Simulation summary

| crystal | symmetry | system | experiment | functional | remark | result |
|---|---|---|---|---|---|---|
| hafnium germanate | I41md | - | - | r2SCAN meta-GGA | - | calculated band gap 2.4 eV |
| GeSi5 | P3m1 | at 1 GPa | - | PET-MAD-S 1.6 (machine-learned potential) | without LO-TO splitting | highest zone-center phonon frequency 509 cm⁻¹ |
| IrNiGe (iridium nickel germanide) | Pmn21 | - | - | optB88-vdW | - | volume 14 Å³ per atom |
| zinc blende indium phosphide | - | +1.2% biaxial strain in the (001) plane | unstrained InP (zincblende, F-43m): electron mass 0.077 m_e (300 K) | DFT-LDA | doubtful: the gap is so narrow that the bands may be inverted | mean electron effective mass 0.03 electron masses |